| Crystal | Space group | System | Theory | Remark | Result |
|---|---|---|---|---|---|
| MgO | Fm-3m | Au on Mg's site, charge -1, atom: O with 5 Mg at 1.93 to 2.11 Å and 1 Au at 2.35 Å, 2.3 Å from the defect | HSE06 ΔSCF on r2SCAN geometries | such values missed their lab check | O 1s core-level binding energy shift from the defect-free crystal -1.06 eV |
| HfO2/SiO2 gate stack on Si(001) | - | O atom (bonded to 3 Hf at 1.99 to 2.68 Å; 2.5 Å from the defect's centre; 3.3 Å into the amorphous HfO2 from the SiO2/HfO2 interface nearest the channel's upper face) at an O vacancy (charge 0; 1.6 Å into the amorphous HfO2 from the SiO2/HfO2 interface nearest the channel's upper face) in a stack | r2SCAN ΔSCF on HSE06 geometries | atoms' shifts narrowly missed their lab check; one small model of the interface; atoms move off their sites; the defect has rebonded away from its first site; without the defect, a final state kept from drawing electrons into an empty level | O 1s chemical shift relative to the same atom in the absence of the defect -0.83 eV |
| amorphous SiO2 film on amorphous InGaZnO4 | - | O atom (bonded to 2 Ga at 1.85 to 1.86 Å and 1 In at 2.20 Å; 2.5 Å from the defect's centre; 2.4 Å into the amorphous InGaZnO4 from the interface) at an O vacancy with 2 N in place of 2 O beside it (charge +2; 1.1 Å into the amorphous InGaZnO4 from the interface) in a stack | PBEsol ΔSCF on HSE06 geometries | atoms' shifts narrowly missed their lab check; one small model of the interface; includes a wider rearrangement of the stack; an unsure alignment | O 1s chemical shift relative to the same atom in the absence of the defect 0.63 eV; O 1s chemical shift due to initial-state effects, relative to the same atom in the defect-free system 0.56 eV; final-state (screening) contribution to the O 1s binding energy shift relative to the same atom in the defect-free structure 0.07 eV |
| amorphous In-Zn oxide (In:Zn = 1:3) | - | O atom (of a hydroxyl; neighbours Zn at 2.01 Å (which has 4 O), In at 2.10 Å (5 O), In at 2.54 Å (6 O); H at 0.997 Å; 1.0 Å from the defect) at interstitial H (charge +1; as a hydroxyl; nearest metals Zn at 2.3 Å, Zn at 2.5 Å, In at 2.8 Å, In at 2.8 Å and In at 3.0 Å) | LAK ΔSCF on r2SCAN geometries | a learned potential made the glass; includes a lasting rearrangement of the glass; without the cell's charged background, about 0.2 eV higher per unit of positive charge | ΔBE(O 1s) relative to the O mean in the defect-free film 1.15 eV |
| amorphous HfO2 on amorphous In2O3 | - | O atom (bonded to 2 In at 2.13 to 2.15 Å and 2 Hf at 2.18 to 2.25 Å; 2.3 Å from the defect's centre; 0.3 Å into the amorphous In2O3 from the interface) at an O vacancy (charge +2; 1.3 Å into the amorphous In2O3 from the interface) in a stack | HSE06 ΔSCF | atoms' shifts narrowly missed their lab check; one small model of the interface; includes a wider rearrangement of the stack | oxygen 1s binding energy minus its average over the interior of the amorphous In2O3 lacking the defect 0.78 eV |
| amorphous InGaZnO4 of low density (4.75 g/cm³) | - | O atom (of a hydroxyl; neighbours Zn at 1.98 Å (which has 4 O), Zn at 2.10 Å (3 O), In at 2.54 Å (6 O); H at 0.966 Å; 0.97 Å from the defect) at interstitial H (charge -1; as a hydroxyl; nearest metals Zn at 2.6 Å, Zn at 2.7 Å, In at 3.0 Å, Ga at 3.5 Å and In at 3.8 Å) | HSE06 ΔSCF on r2SCAN geometries | a learned potential made the glass; the structure isn't a minimum in HSE06; metals trap two of the electrons, and in HSE06 such forms are almost never as stable as charge +1; includes a lasting rearrangement of the glass; without the cell's charged background, about 0.2 eV higher per unit of positive charge | ΔBE(O 1s) relative to the O mean in the defect-free film 1.37 eV |
| amorphous oxide with a metal composition of In:Ga:Zn = 1:4:1 | - | O atom (of those within 4 Å) whose 1s level changes most at an O vacancy (charge +2) | LAK ΔSCF on r2SCAN geometries | not checked against measurements; a learned potential made the glass; without the cell's charged background, about 0.2 eV higher per unit of positive charge; most sites include a lasting rearrangement of the glass | ΔE_B(O 1s) relative to the O average in the defect-free film (mean of 34 sites) 0.28 eV; ΔBE(O 1s) relative to the O mean in the defect-free film (min of 34 sites) -0.69 eV; shift in O 1s core-electron binding energy (ΔCEBE) from the O average of the film without defects, maximum of 34 sites 1.26 eV; O 1s XPS binding energy shift from the oxygen average of the defect-free film, mean of the 4 sites coordinated to 2 Ga and 1 Zn 0.53 eV; mean O 1s core-level binding-energy shift over the 11 sites bonded to 3 Ga (relative to the O mean in the defect-free film) 0.46 eV; O 1s XPS binding energy shift from the oxygen average of the defect-free film, mean of the 3 sites coordinated to 1 Ga and 2 Zn -0.12 eV |
| amorphous In-Zn-O with In:Zn = 5:1 | - | O atom (of a hydroxyl; neighbours In at 2.18 Å (which has 4 O), In at 2.32 Å (6 O), In at 2.32 Å (6 O); H at 0.979 Å; 0.98 Å from the defect) at interstitial H (charge -1; as a hydroxyl; nearest metals In at 2.4 Å, In at 2.7 Å, In at 2.8 Å, In at 2.8 Å and Zn at 3.2 Å) | LAK ΔSCF on r2SCAN geometries | a learned potential made the glass; it may ionize in a larger cell; metals trap two of the electrons, and in HSE06 such forms are almost never as stable as charge +1; includes a lasting rearrangement of the glass; without the cell's charged background, about 0.2 eV higher per unit of positive charge | ΔBE(O 1s) relative to the O mean in the defect-free film 2.13 eV |
| α-cristobalite SiO2(101) with 4.9 single silanols per nm² | - | O atom (in F4HO2W; bonded to O and W) of the adsorbed product of the step O-WF5* + H2O2 → O-WF4(OOH)* + HF (earlier: WF6 binds at O-H and loses F as HF), coverage 0.61 per nm² | r2SCAN ΔSCF on r2SCAN+rVV10 geometries | not checked against measurements; the product may have lower forms; less sure, as electrons probably drifted into a level that the hole pulls down | O 1s BE shift (ref. O bound to H and O in H2O2 gas) -1.43 eV; final-state contribution to the O 1s core-level shift vs. gas-phase H2O2 O bonded to H and O -2.81 eV |
| Al2O3 on As-terminated In0.5Ga0.5As(001) | - | O atom (bonded to 2 Al at 1.69 to 1.70 Å with an angle of 137°; 3.1 Å from the defect's centre; 1.4 Å into the amorphous Al2O3 from the interface) at an O vacancy (charge 0; 1.0 Å into the amorphous Al2O3 from the interface) in a stack | PBEsol ΔSCF on HSE06 geometries | atoms' shifts narrowly missed their lab check; one small model of the interface; the alloy is an ordered stand-in; includes a wider rearrangement of the stack | O 1s chemical shift relative to the same atom in the absence of the defect -1.76 eV; O 1s chemical shift due to initial-state effects, relative to the same atom in the defect-free system -1.82 eV; final-state (screening) contribution to the O 1s binding energy shift relative to the same atom in the defect-free structure 0.06 eV |
| SiO2 on (001)-oriented Si0.75Ge0.25 strained to match the silicon lattice | - | O atom (bonded to 2 Si at 1.61 to 1.68 Å with an angle of 134°; 3.3 Å from the defect's centre; 0.8 Å into the amorphous SiO2 from the interface) at a Si dangling bond (backed by three Si) (charge -1; 0.5 Å into the Si0.75Ge0.25 from the interface) in a stack | HSE06 ΔSCF | atoms' shifts narrowly missed their lab check; one small model of the interface; the alloy is an ordered stand-in | oxygen 1s binding energy minus its average over the interior of the amorphous SiO2 lacking the defect -1.70 eV |
| o-Hf0.5Zr0.5O2(100) on a-SiO2 | - | O atom (bonded to 2 Si at 1.62 to 1.64 Å with an angle of 114°; 2.5 Å from the defect's centre; 4.4 Å into the amorphous SiO2 from the interface) at an O vacancy (charge 0; 5.7 Å into the amorphous SiO2 from the interface) in a stack | HSE06 ΔSCF | atoms' shifts narrowly missed their lab check; one small model of the interface; the alloy is an ordered stand-in | O 1s chemical shift relative to the same atom in the absence of the defect -0.36 eV |
| ordered Hf0.5Zr0.5O2 | Pc | Sc_Hf-H_i, polar orthorhombic phase, Hf and Zr in alternate (001) planes, charge 0, atom: O with 1 H at 0.97 Å, 1 Sc at 2.17 Å, 1 Hf at 2.24 Å and 1 Zr at 2.31 Å, 1.0 Å from the defect | r2SCAN ΔSCF | such values missed their lab check | O 1s BE shift referenced to the same crystallographic site in the pristine host 2.12 eV; ΔE_B(O 1s) relative to the perfect-crystal O site average 1.89 eV; initial-state contribution to the O 1s core-level shift relative to the same site in the perfect crystal 1.40 eV; core-hole screening component of the oxygen 1s XPS chemical shift vs. the same crystallographic site in the defect-free crystal 0.72 eV |
| hydroxylated alpha-phase Al2O3 (0001) with 15.3 × 10¹⁴ bridging OH groups per cm² | - | O atom (in C2CoO2; bonded to C; one of 2 alike) of the adsorbed product of the step O-H* + CoCp(CO)2 → O-Co(CO)2* + CpH, adsorbed at a surface density of 0.73 × 10¹⁴ per cm² | PBEsol ΔSCF on r2SCAN+rVV10 geometries | not checked against measurements; the product may have lower forms; less sure, as electrons probably drifted into a level that the hole pulls down | core-level O 1s binding-energy shift (relative to O bonded to C in gaseous CoCp(CO)2) -1.39 eV |
| amorphous In-Zn oxide (In:Zn = 2:1) | - | O atom (neighbours In at 2.12 Å (which has 6 O), In at 2.12 Å (3 O), In at 2.13 Å (5 O), In at 2.42 Å (6 O); 2.65 Å from the defect) at an O vacancy holding two H (charge 0; as two H on metals; the missing O was bonded to 4 In; nearest metals In at 1.7 Å, In at 2.4 Å, In at 2.4 Å, In at 2.8 Å and Zn at 3.7 Å) | HSE06 ΔSCF on r2SCAN geometries | not checked against measurements; a learned potential made the glass; includes a lasting rearrangement of the glass | ΔBE(O 1s) relative to the O mean in the defect-free film 0.15 eV |
| amorphous HfO2 between TaN(001) electrodes with 4.8 more O per nm² | - | added O atom (bonded to 1 Hf at 2.07 Å and 4 Ta at 2.16 to 2.64 Å; 0.9 Å outside the electrode's outer plane) at O on N's site (0.9 Å outside the electrode's outer plane) in a stack | r2SCAN ΔSCF | atoms' shifts narrowly missed their lab check; one small model of the interface; the stack has a lower, rebuilt form; the shift's zero is unsure by a few tenths of an eV | O 1s XPS chemical shift from the mean binding energy 3–5.5 Å from the metal electrode in defect-free amorphous HfO2 0.03 eV |
| amorphous SiO2 with a monoclinic HfO2(001) overlayer | - | O atom (bonded to 2 Si at 1.59 to 1.60 Å with an angle of 155°; 2.5 Å from the defect's centre; 2.1 Å into the amorphous SiO2 from the interface) at interstitial H (charge -1; 4.1 Å into the amorphous SiO2 from the interface) in a stack | HSE06 ΔSCF | atoms' shifts narrowly missed their lab check; one small model of the interface | O 1s chemical shift relative to the same atom in the absence of the defect -0.55 eV |
| amorphous Ga-Zn-O with Ga:Zn = 2:1 | - | O atom (neighbours Ga at 1.84 Å (which has 3 O), Zn at 1.86 Å (3 O), Zn at 1.93 Å (4 O); 2.34 Å from the defect) at an O vacancy (charge 0; the missing O was bonded to 2 Ga and 1 Zn; nearest metals Ga at 1.5 Å, Ga at 1.6 Å, Zn at 2.4 Å, Zn at 3.1 Å and Ga at 3.2 Å) | LAK ΔSCF on r2SCAN geometries | not checked against measurements; a learned potential made the glass | ΔBE(O 1s) relative to the O mean in the defect-free film -0.55 eV |
| amorphous In-Zn-O with In:Zn = 1:1 | - | O atom (neighbours Zn at 1.94 Å (which has 4 O), Zn at 2.02 Å (4 O), In at 2.17 Å (6 O), In at 2.47 Å (4 O); 3.9 Å from the defect) at an O vacancy holding one H (charge -1; as H on metal; the missing O was bonded to 1 In and 2 Zn; nearest metals Zn at 1.7 Å, In at 1.9 Å, Zn at 2.0 Å, Zn at 3.1 Å and Zn at 3.4 Å) | r2SCAN ΔSCF | not checked against measurements; a learned potential made the glass; it may ionize in a larger cell; metals trap two of the electrons, and in HSE06 such forms are almost never as stable as charge +1; without the cell's charged background, about 0.2 eV higher per unit of positive charge | ΔBE(O 1s) relative to the O mean in the defect-free film -0.43 eV |
| amorphous Al2O3 on β-Ga2O3(-201) | - | O atom (bonded to 3 Al at 1.77 to 1.83 Å; 4.0 Å from the defect's centre; 3.0 Å into the amorphous Al2O3 from the interface) at an O vacancy (charge +2; 2.6 Å into the amorphous Al2O3 from the interface) in a stack | r2SCAN ΔSCF on HSE06 geometries | atoms' shifts narrowly missed their lab check; one small model of the interface; the glass has partly ordered; includes a wider rearrangement of the stack; includes this model's interface dipole | O 1s core-level shift (CLS) relative to the mean line inside the defect-free β-Ga2O3 1.57 eV |
| amorphous In-Ga-O with In:Ga = 1:5 | - | O atom (neighbours Ga at 1.75 Å (which has 4 O), Ga at 1.76 Å (4 O); 1.56 Å from the defect) at an O vacancy (charge +2; the missing O was bonded to 2 Ga; nearest metals Ga at 2.7 Å, Ga at 2.7 Å, Ga at 2.9 Å, Ga at 2.9 Å and Ga at 3.4 Å) | HSE06 ΔSCF on r2SCAN geometries | not checked against measurements; a learned potential made the glass; includes a lasting rearrangement of the glass; without the cell's charged background, about 0.2 eV higher per unit of positive charge | ΔBE(O 1s) relative to the O mean in the defect-free film -0.87 eV |
| bare CoSi2(111), ending in a Si-Co-Si trilayer | - | O atom (in Cl2MoO; bonded to Mo, and to Si and Co of the surface) of reacted MoOCl4 (split into Cl2MoO (on Co and Si), Cl (on Si) and Cl (on Co and Si)), coverage 0.91 per nm² | r2SCAN ΔSCF on r2SCAN+rVV10 geometries | not checked against measurements; other products may be lower | O 1s BE shift (after adding the work function of the surface without adsorbates, reference: O attached to Mo in MoOCl4 vapor) -3.33 eV; O 1s BE shift, initial-state part (adsorbate-free surface WF added, reference: O bonded to Mo in gas-phase MoOCl4) -1.23 eV; O 1s BE shift due to final-state effects, referenced to O bound to Mo in MoOCl4 vapor (WF of the adsorbate-free surface added to the BE) -2.10 eV |
| pristine hexagonal La2O3(0001) | - | surface O atom (bonded to 3 La, and to Si of the adsorbate; 0.7 Å above the adsorbate-free surface's top heavy atom; one of 2 alike) beside reacted Si2Cl6 (split into Cl4Si2 (on La and O) and 2 × Cl (on La)), adsorbed at a surface density of 0.83 × 10¹⁴ per cm² | HSE06 ΔSCF on r2SCAN+rVV10 geometries | its lab check passed, but had no case like this; the substrate's O line converged slowly; other products may be lower; a little less sure, as it converged slowly | O 1s binding energy shift relative to the substrate peak 2.29 eV |
| alpha-quartz GeO2 | - | Y_Ge-V_O, charge +1, atom: O with 1 Ge at 1.71 Å and 1 Y at 2.07 Å, 2.1 Å from the defect | PBEsol ΔSCF on r2SCAN geometries | such values missed their lab check | O 1s core-level binding energy shift from the defect-free crystal -1.00 eV |
| Al2O3-on-Al0.25Ga0.75N heterostructure with (0001) substrate orientation | - | O atom (bonded to 3 Al at 1.83 to 2.03 Å; 1.4 Å from the defect's centre; 2.4 Å into the amorphous Al2O3 from the interface at the N face (000-1) of Al0.25Ga0.75N) at an O vacancy (charge +2; 1.7 Å into the amorphous Al2O3 from the interface at the N face (000-1) of Al0.25Ga0.75N) in a stack | PBEsol ΔSCF on HSE06 geometries | atoms' shifts narrowly missed their lab check; one small model of the interface; the glass has partly ordered; includes a wider rearrangement of the stack | O 1s chemical shift relative to the same atom in the absence of the defect 1.34 eV; O 1s chemical shift due to initial-state effects, relative to the same atom in the defect-free system 1.95 eV; final-state (screening) contribution to the O 1s binding energy shift relative to the same atom in the defect-free structure -0.61 eV |
| W(110)–amorphous Al2O3–W(110) junction with O added at an areal density of 6.2 nm⁻² | - | added O atom (bonded to 3 W at 2.06 to 2.17 Å and 1 Al at 2.17 Å; 1.4 Å outside the electrode's outer plane) at interstitial O (1.4 Å outside the electrode's outer plane) in a stack | r2SCAN ΔSCF | atoms' shifts narrowly missed their lab check; one small model of the interface; the stack has a lower, rebuilt form; the shift's zero is unsure by a few tenths of an eV | O 1s XPS chemical shift from the mean binding energy 3–5.5 Å from the metal electrode in defect-free amorphous Al2O3 -1.36 eV |
| Si2N2O/Si(001) interface | - | O atom (bonded to 2 Si at 1.59 to 1.66 Å with an angle of 167°; 2.6 Å from the defect's centre; 0.3 Å into the amorphous Si2N2O from the interface) at an O vacancy (charge 0; 0.1 Å into the Si from the interface) in a stack | r2SCAN ΔSCF on HSE06 geometries | atoms' shifts narrowly missed their lab check; one small model of the interface | O 1s chemical shift relative to the same atom in the absence of the defect -0.23 eV |
| amorphous Ga-Zn-O with Ga:Zn = 1:2 | - | O atom (neighbours Ga at 1.84 Å (which has 4 O), Zn at 1.92 Å (4 O), Zn at 2.15 Å (4 O), Zn at 2.32 Å (4 O); 2.53 Å from the defect) at an O vacancy holding one H (charge +1; as H on metal; the missing O was bonded to 4 Zn; nearest metals Zn at 1.7 Å, Zn at 2.0 Å, Zn at 2.2 Å, Zn at 2.7 Å and Zn at 3.2 Å) | r2SCAN ΔSCF | not checked against measurements; a learned potential made the glass; without the cell's charged background, about 0.2 eV higher per unit of positive charge | ΔBE(O 1s) relative to the O mean in the defect-free film -0.15 eV |
| amorphous oxide with a metal composition of In:Ga:Zn = 5:1:6 | - | O atom (of a hydroxyl; neighbours In at 2.19 Å (which has 5 O), In at 2.19 Å (6 O), In at 2.25 Å (5 O); H at 0.969 Å; 0.97 Å from the defect) at interstitial H (charge +1; as a hydroxyl; nearest metals In at 2.5 Å, In at 2.6 Å, In at 2.7 Å, Ga at 2.7 Å and Zn at 3.0 Å) | r2SCAN ΔSCF | a learned potential made the glass; without the cell's charged background, about 0.2 eV higher per unit of positive charge | ΔBE(O 1s) relative to the O mean in the defect-free film 2.09 eV |
| clean (0001) surface of cobalt | - | O atom (bonded to C, and to 3 Co of the surface) of intact adsorbed acetone, adsorbed at a surface density of 1.19 × 10¹⁴ per cm² | r2SCAN ΔSCF on r2SCAN+rVV10 geometries | not checked against measurements | core-level O 1s binding-energy shift (relative to O bonded to C in gaseous acetone, after adding the adsorbate-free surface's work function) -1.38 eV; initial-state part of the O 1s shift (relative to O bonded to C in gaseous acetone, after adding the adsorbate-free surface's work function) 2.72 eV; final-state (screening) part of the O 1s shift (relative to O bonded to C in gaseous acetone, after adding the adsorbate-free surface's work function) -4.10 eV |
| o-Hf0.5Zr0.5O2(100) on a-Al2O3 | - | O atom (bonded to 3 Al at 1.78 to 1.83 Å; 2.6 Å from the defect's centre; 2.3 Å into the amorphous Al2O3 from the interface) at an O vacancy (charge 0; at the interface) in a stack | PBEsol ΔSCF on HSE06 geometries | atoms' shifts narrowly missed their lab check; one small model of the interface; the alloy is an ordered stand-in; includes this model's interface dipole | O 1s BE shift with respect to the mean line of pristine o-Hf0.5Zr0.5O2 0.51 eV; initial-state contribution to the O 1s core-level shift, referenced to the mean line in defect-free orthorhombic Hf0.5Zr0.5O2 -0.28 eV; final-state (screening) component of the O 1s binding-energy shift with respect to the mean peak position inside the orthorhombic Hf0.5Zr0.5O2 without the defect 0.79 eV |
| HfO2 on Si(001) | - | O atom (bonded to 3 Hf at 2.03 to 2.14 Å; 2.8 Å from the defect's centre; 7.2 Å into the amorphous HfO2 from the interface) at an O vacancy (charge 0; 6.6 Å into the amorphous HfO2 from the interface) in a stack | PBEsol ΔSCF on HSE06 geometries | atoms' shifts narrowly missed their lab check; one small model of the interface | oxygen 1s binding energy minus its average over the interior of the amorphous HfO2 lacking the defect -0.27 eV; O 1s initial-state shift with respect to the average binding energy in the interior of the amorphous HfO2 without the defect -0.14 eV; O 1s final-state shift, referenced to the mean peak position in the interior of the pristine amorphous HfO2 -0.13 eV |